First-principles data

DFT-r2SCAN gives hcp scandium [P6_3/mmc] a vibrational free energy at 50 K of 31 meV per atom, a vibrational free energy at 100 K of 28 meV per atom, a vibrational free energy at 200 K of 11 meV per atom, a vibrational free energy at 298 K of -17 meV per atom, a vibrational free energy at 600 K of -147 meV per atom and a vibrational free energy at 1000 K of -378 meV per atom.
DFT-r2SCAN gives HfZr2Ni4Bi2Sb2 [I-42m] a vibrational free energy at 50 K of 29 meV per atom, a vibrational free energy at 100 K of 26 meV per atom, a vibrational free energy at 200 K of 6 meV per atom, a vibrational free energy at 298 K of -24 meV per atom, a vibrational free energy at 600 K of -160 meV per atom and a vibrational free energy at 1000 K of -400 meV per atom.
DFT-r2SCAN gives La3Ga3Al2SnO14 [P321] a vibrational free energy at 50 K of 69 meV per atom, a vibrational free energy at 100 K of 67 meV per atom, a vibrational free energy at 200 K of 57 meV per atom, a vibrational free energy at 298 K of 39 meV per atom, a vibrational free energy at 600 K of -49 meV per atom and a vibrational free energy at 1000 K of -221 meV per atom.
DFT-r2SCAN predicts that BiSiF7 [P21] has a vibrational free energy at 50 K of 61 meV per atom, a vibrational free energy at 100 K of 59 meV per atom, a vibrational free energy at 200 K of 47 meV per atom, a vibrational free energy at 298 K of 27 meV per atom, a vibrational free energy at 600 K of -70 meV per atom and a vibrational free energy at 1000 K of -255 meV per atom.